Computed values

Task: estimate the r²SCAN+D3(BJ) result for monoclinic LiH3SO (C2/m) (remark: doubtful: the cell and its end members may not have kept one structure).
Answer: energy of mixing from LiH3O2 and LiH3S2 in the C2/m structure 77.75 meV/atom

Task: estimate the DFT (LDA) result for monoclinic Li2H6S3O (Cm) (remark: doubtful: it includes the strain energy of another functional's geometry).
Answer: energy of mixing from LiH3O2 and LiH3S2 in the C2/m structure 61.81 meV/atom